Calculated properties

Crystal; Symmetry; Theory; Remark; Computed widest gap near the Fermi level [eV]; Computed gap between filled and empty levels [eV]
Li2CuVS4; P-42m; DFT-r2SCAN; -; 1.447; 1.447
KLaHf2O6; I-42m; HSE06@PBE; doubtful; 6.012; 6.012